[HSE06 hybrid DFT] monoclinic HfO2 (P21/c), Ti on Hf's site, net spin 1 μB at charge +1 and 0 μB at charge 0 (remark: such energies were too low in their lab check): vertical emission energy if radiative (electron capture at charge +1) = 4.09 eV